Calculated properties

Crystal	Space group	System	Theory	Remark	Result
C-type Dy2O3	-	Ca dopant on a Dy site	the study of a defect (r2SCAN, against HSE06's band edges, with one trapped carrier's self-interaction removed)	-	dopant's formation energy in mid-gap -0.21 eV
Cu4Al4TeS7	Pm	-	SCAN	-	density 3.80 g/cm³
trigonal ordered Sc0.5Al0.5N(10-11) surface	P3m1	-	r2SCAN	may be polar	surface energy 2.1 J/m2
monoclinic Ta2Nb3C4(31-2) surface	C2/m	-	r2SCAN	-	surface energy 1.9 J/m2
monoclinic Li2Ni3O2F4	C2/m	-	r2SCAN+U	-	largest atomic moment 1.73 μB; magnetisation 0.00 T; lead of parallel spins over the best other order -57 meV per magnetic atom
beta-MnS	-	-	r2SCAN	-	mean surface energy of the equilibrium shape 0.65 J/m²; share of the equilibrium shape on its main form of face 100 %; flatness of the equilibrium shape 1; elongation of the equilibrium shape 1; sphericity of the equilibrium shape 0.90; formation energy of a 5 nm particle -1.007 eV per atom
orthorhombic NaLaTi2O6	Cmcm	-	r2SCAN	-	calculated band gap 2.4 eV
orthorhombic LaNi2Zn3	Pnma	-	r2SCAN	-	volume 17 Å³/atom
hexagonal Hf3TaMo4C8	P63/mmc	compare: mixture	LDA against the same mixture relaxed again	-	energy in LDA above the mixture of its competing phases 21 meV per atom
monoclinic ZrPt5Al(601) surface	C2/m	-	PBEsol	-	work function 4.3 eV
rhombohedral Ra4BaO5	R-3m	-	r2SCAN+rVV10	-	net magnetic moment 0.0 μB/atom
orthorhombic Sn3O2F2	Cmc21	-	HSE06	-	calculated least direct gap 1.43 eV; calculated band gap with spin-orbit coupling 1.40 eV
tetragonal V8PtSi7As8	P-4m2	-	r2SCAN	-	calculated band gap 0.0 eV
tetragonal Li3IrPd4Cd4In4(101) surface	P4/mmm	-	r2SCAN+rVV10	-	surface energy 1.2 J/m2
monoclinic NiWO4(010) surface	-	-	HSE06, as a correction to r2SCAN+U	-	electron affinity by HSE06 3.61 eV; ionisation energy by HSE06 7.59 eV
Bi15CuTi15MoO56	C2	-	HSE06	-	calculated band gap 1.8 eV
orthorhombic Ba2MgTe3	Pnma	-	HSE06	-	calculated least direct gap 2.24 eV; calculated band gap with spin-orbit coupling 1.98 eV
tetragonal MgMnSi	P4/nmm	-	r2SCAN	-	largest atomic moment 3.30 μB; magnetisation 0.00 T; size of the spin polarisation at Fermi level 0.00 %; lead of parallel spins over the best other order -76 meV per magnetic atom
tetragonal SrLa2ZnO5	I4/mcm	-	HSE06	-	calculated least direct gap 5.01 eV
BaSi2B2O8	Pnma	-	HSE06	-	calculated least direct gap 7.54 eV
tetragonal CuAlO2	P41212	-	the study of doping limits (r2SCAN, against HSE06's band edges)	-	n-type doping limit below the conduction-band bottom 1.81 eV; p-type doping limit above the valence-band top -0.08 eV
monoclinic W2MoGaSi5	C2	-	r2SCAN	-	formation energy -0.3 eV/atom
trigonal CsBa6HfRu4O18	P3m1	-	r2SCAN+rVV10	-	density 6.63 g/cm³; energy above competing phases 0 meV/atom; cohesive energy 5.69 eV/atom
rhombohedral HgZn3TeSe3	R3m	-	r2SCAN+rVV10	-	volume 25 Å³/atom
tetragonal Ag15Sn2P15N32	I-4	-	HSE06	-	calculated band gap with spin-orbit coupling 2.76 eV; density 6.32 g/cm³; energy above competing phases 218 meV/atom
tetragonal Ti12Rh8Au5	I4/mmm	-	r2SCAN	the magnetic order is undecided	net magnetic moment 0.3 μB/atom
tetragonal ordered In0.5Al0.5Cl2	I41/a	-	r2SCAN	-	depth of the self-trapped hole's level 2.45 eV; hole self-trapping energy 0.99 eV
orthorhombic Mg2VB5(130) surface	Cmcm	-	RPBE	-	adsorption energy of OH by RPBE -1.78 eV; adsorption energy of Cl by RPBE -2.16 eV; adsorption energy of Cl less that of OH by RPBE -0.38 eV
tetragonal Ni(BF4)F	I-4	-	r2SCAN+U+rVV10	-	shear modulus 22 GPa; Young's modulus 52 GPa
ZnAl4As4Te	I-4	-	r2SCAN	-	electronic permittivity by r2SCAN 8.54
cubic Ir2ZnAl	Fm-3m	-	r2SCAN	-	shear modulus 124 GPa; Young's modulus 319 GPa
cubic ordered MgTe0.25Se0.75	P-43m	-	DD-r2SCANH with spin-orbit coupling	-	calculated band gap 3.7 eV